transition-state theory on r2SCAN+rVV10 gives one Cl2 molecule in amorphous silicon oxycarbide with 9% C and no H (modelled as Si42C10O64) (at one cell's bottleneck, in a ring of 7 Si and 7 O atoms, centred 2.24 Å from the nearest atom of the undisturbed glass, closest contact Cl to O 2.63 Å) (remark: not checked against measurements; the glass is a bond-switching model; may hold only below about 10^2 Pa; for the intact gas, which may also react with the glass; uncertain by an order of magnitude or more; a real film may be far more permeable) a base-10 logarithm of the gas permeability of that cell in mol/(m·s·Pa) at 25 °C in the dilute limit of -48.3.
PBEsol on HSE06 geometries predicts that a missing O atom paired with F replacing O in monoclinic ZrO2 (charge 0, spin 1/2, on the O site with 4 Zr at a mean 2.21 Å and the O site with 3 Zr at a mean 2.09 Å, about C1 symmetry, nucleus: Zr with 6 O at 2.09 to 2.26 Å, 3.34 Å from the atom with the most spin) (remark: hardly checked against measurements for such a metal; much of the isotropic part may be the PAW potential's error; the isotropic part is numerically unsure by about 3 MHz; the orbital term is left out, and may be large; the isotropic part lacks core polarization) has a ⁹¹Zr isotropic hyperfine coupling constant of 16.4 MHz.
HSE06 on r2SCAN geometries gives an In atom (bonded to 5 O and 1 H; to 6 O without the defect; 1.93 Å from the defect) at an O vacancy holding one H (charge +1; as H on metal; the missing O was bonded to 1 In and 2 Zn; nearest metals Zn at 1.8 Å, In at 2.0 Å, Zn at 3.0 Å, Zn at 3.1 Å and Ga at 3.1 Å) in amorphous In-Ga-Zn oxide (In:Ga:Zn = 1:1:4) (remark: such values missed their lab check, which had only other elements; a learned potential made the glass) a C_Q (e²qQ/h) of ¹¹⁵In of 85 MHz.
r2SCAN+rVV10 gives the reaction Si-H* + SiMe3(NMe2) → Si-SiMe3* + HNMe2 (SiMe3(NMe2) = (dimethylamino)trimethylsilane) on α-cristobalite SiO2(101) with 4.9 Si-H per nm² (1.63 nm² cell) (remark: this method missed its lab check on barriers) an E_TS − E_IS, with the adsorbed state as initial state (IS) of 1.93 eV and an E_TS − E(separated reactants) of 1.50 eV.